Computed values

PBEsol predicts that a two-dimensional (2D) nanosheet of I4 Nb1 S2 Se2 Ta1 (+1.5% in-plane uniaxial strain perpendicular to the shortest lattice vector) has an electron band mass of 0.98 m0.

r2SCAN gives a two-dimensional (2D) nanosheet of Ge1 I2 La1 Y1 (in-plane εxx = εyy = -1.5%) an electron band mass of 0.27 m0.

r2SCAN gives Cl1 O4 Tl1 [F-43m] ((110) biaxial strain, ε = +0.75%) (remark: doubtful) an electron band mass of 0.80 m0.

r2SCAN predicts that Hf2 K1 O6 Sc1 [Amm2] (remark: doubtful) has an electron band mass of 2.10 m0.